r²SCAN+D3(BJ) predicts that Al2Sn2Si2O11 [P-1] (remark: doubtful: the cell and its end members may not have kept one structure) has an alloy formation enthalpy from the P-1 parent compounds Al2Si4O11 and Al2Sn4O11 of 147.0 meV atom⁻¹.